Simulation summary

RbPbYF<sub>6</sub> [No. 174] by r2SCAN -> density 6.16 g/cm³, cohesive energy 4.95 eV/atom
ZrCl [R-3m] by r2SCAN+D4 -> density 4.57 g/cm³, energy above competing phases -60 meV/atom, states at Fermi level 0.22 per eV per atom
Cs2NaLaF6 [Fm-3m] by PBE -> density 4.29 g/cm³, cohesive energy 4.66 eV/atom
BaCo<sub>3</sub>Al<sub>2</sub>O<sub>7</sub> [No. 8] by r2SCAN+U -> density 4.97 g/cm³
CuPt3O6 [Cmmm] by r2SCAN -> density 11.06 g/cm³, cohesive energy 4.45 eV/atom, states at Fermi level 0.16 per eV per atom
BaIn<sub>2</sub>Bi<sub>2</sub> [No. 194] by r2SCAN -> density 6.83 g/cm³, energy above competing phases -22 meV/atom, cohesive energy 2.82 eV/atom, states at Fermi level 0.01 per eV per atom
ZrGeTe<sub>4</sub> [No. 36] by r2SCAN+rVV10 -> density 6.23 g/cm³, energy above competing phases -33 meV/atom, cohesive energy 3.94 eV/atom
VMo [No. 65] by r2SCAN -> density 8.47 g/cm³, cohesive energy 5.25 eV/atom, states at Fermi level 0.82 per eV per atom
RuPSe [No. 14] by r2SCAN -> density 7.04 g/cm³, energy above competing phases -88 meV/atom, cohesive energy 4.77 eV/atom; vs measured: density 7.14 g/cm³ (arsenopyrite type, 298 K, X-ray density)
NbBr3Cl [Cc], no spin by r2SCAN+D4 -> density 4.36 g/cm³
CrAsO<sub>4</sub> (chromium arsenate) [No. 14] by PBE -> density 5.36 g/cm³, energy above competing phases 50 meV/atom, cohesive energy 4.75 eV/atom
AgPb<sub>2</sub>BS<sub>4</sub> [No. 38] by r2SCAN+rVV10 -> density 6.11 g/cm³, energy above competing phases 103 meV/atom, cohesive energy 3.93 eV/atom
VRh [No. 65] by r2SCAN -> density 9.51 g/cm³, energy above competing phases -43 meV/atom, cohesive energy 5.50 eV/atom, states at Fermi level 0.46 per eV per atom
Hf<sub>2</sub>TcOs [No. 123] by r2SCAN -> density 15.72 g/cm³, cohesive energy 7.46 eV/atom, states at Fermi level 0.669 per eV per atom
NaLi<sub>2</sub>F<sub>3</sub> [No. 36] by r2SCAN -> density 2.28 g/cm³, energy above competing phases 53 meV/atom, cohesive energy 4.19 eV/atom
ordered LiGa<sub>0.5</sub>Al<sub>0.5</sub>O<sub>2</sub> [No. 10] by PBE -> density 4.15 g/cm³, energy above competing phases 55 meV/atom, cohesive energy 5.03 eV/atom
Na2LiNiH6 [Fm-3m] by r2SCAN -> density 2.23 g/cm³, energy above competing phases 47 meV/atom, cohesive energy 2.49 eV/atom, states at Fermi level 0.11 per eV per atom
alpha-silver antimony sulfide [No. 15] by r2SCAN+D4 -> density 5.20 g/cm³, energy above competing phases -7 meV/atom; vs measured: density 5.25 g/cm³ (miargyrite, specific gravity of mineral)
LiMnGeF<sub>7</sub> [No. 5] by r2SCAN+rVV10 -> density 3.70 g/cm³, cohesive energy 4.41 eV/atom
Ra2PbSn2S5 [P-1] by r2SCAN+rVV10 -> density 5.98 g/cm³, energy above competing phases 27 meV/atom, cohesive energy 4.15 eV/atom
K<sub>4</sub>CrP<sub>2</sub>Br<sub>2</sub> [No. 10] by r2SCAN+rVV10 -> density 2.44 g/cm³, energy above competing phases 79 meV/atom, cohesive energy 3.03 eV/atom
Rb<sub>6</sub>O(O<sub>2</sub>)<sub>2</sub> [No. 148] by r2SCAN+rVV10 -> density 4.04 g/cm³, energy above competing phases 75 meV/atom, cohesive energy 2.84 eV/atom
ErCo2B2 [I4/mmm] by PBE -> density 8.83 g/cm³, energy above competing phases -45 meV/atom, states at Fermi level 0.31 per eV per atom
CsSrI<sub>3</sub> (cesium strontium iodide) [No. 63] by r2SCAN+rVV10 -> density 4.29 g/cm³, cohesive energy 3.33 eV/atom; vs measured: CsSrI3 (Cmcm): density 4.25 g/cm³ (single crystal, Eu-doped)
SbSeI (antimony selenoiodide) [No. 166] by rev-vdW-DF2 -> density 5.54 g/cm³, energy above competing phases 25 meV/atom; vs measured: SbSeI (Pnma): density 5.88 g/cm³ (298 K, X-ray)
FePO<sub>4</sub> (iron phosphate) [No. 9] by r2SCAN+U -> density 2.50 g/cm³, energy above competing phases 29 meV/atom; vs measured: FePO4 (phase not stated): density 3.04 g/cm³
AgNb<sub>3</sub>Te<sub>6</sub> [No. 189], non-spin-polarized by r2SCAN+rVV10 -> density 6.90 g/cm³, cohesive energy 4.26 eV/atom, states at Fermi level 0.773 per eV per atom
RbAu2Se2 [C2/m] by r2SCAN+rVV10 -> density 7.68 g/cm³, energy above competing phases 94 meV/atom, cohesive energy 3.23 eV/atom
KAgO2 [P4/mmm] by r2SCAN -> density 4.66 g/cm³, cohesive energy 2.91 eV/atom, states at Fermi level 0.566 per eV per atom
Cr<sub>4</sub>CoGaGe<sub>2</sub> [No. 140] by r2SCAN -> density 7.12 g/cm³, energy above competing phases 27 meV/atom, cohesive energy 3.72 eV/atom, states at Fermi level 0.56 per eV per atom
Ba<sub>2</sub>FeWO<sub>6</sub> [No. 99] by r2SCAN+U -> density 7.27 g/cm³, energy above competing phases 53 meV/atom
Hf2Zr3Si5 [Cmcm] by r2SCAN -> density 7.40 g/cm³, energy above competing phases 2 meV/atom, cohesive energy 6.24 eV/atom, states at Fermi level 0.23 per eV per atom